Mg7S2Se3Te2 [No. 160]; DD-r²SCANH; theoretical E_gap: 2.97 eV